First-principles data

trigonal CdZnTe2 (space group P3m1, No. 156); PET-OMAD-S (machine-learned potential); formation energy from the elements -0.37 eV per atom
Ti6AlInC2 (space group Pmma), 2 + 2 superlattice; PBEsol; formation energy from the elements -0.63 eV per atom
rhombohedral CdHgSSe (space group R3m, No. 160); AM05; formation energy from the elements -0.42 eV per atom
trigonal PdPtTe2Se2 (space group P3m1, No. 156), (2,2) superlattice; PBEsol; formation energy from the elements -0.38 eV per atom
orthorhombic TiVSi2 (space group Immm, No. 71); PBEsol; formation energy from the elements -0.49 eV per atom
rhombohedral HgZnSeS (space group R3m, No. 160), (1,1) superlattice; LDA; formation energy from the elements -0.46 eV per atom
rhombohedral NbMo3 (space group R-3m, No. 166); PW91 (remark: doubtful: it includes the strain energy of another functional's geometry); formation energy from the elements -0.08 eV per atom
orthorhombic Ta3AsP2 (space group Imm2, No. 44); r2SCAN (remark: doubtful: it includes the strain energy of another functional's geometry); formation energy from the elements -0.87 eV per atom